{"formula": "SnGeO3", "sg": "P21/c", "case": "sheet, 1 layer", "xc": "r²SCAN+rVV10", "E_vac − E_CBM [eV]": 3.4}